DFT results

Q: What does AM05 give for Sn<sub>4</sub>AgAuNiCo (space group Cm, monoclinic) (remark: doubtful: it includes the strain energy of another functional's geometry)?
A: The formation energy is -0.15 eV per atom.

Task: estimate the HSE06 result for the (11-20) surface plane of Rh<sub>3</sub>MnSc<sub>2</sub> (space group P-3m1, trigonal) (film thickness 8.8 Å).
Answer: calculated band gap 0.00 eV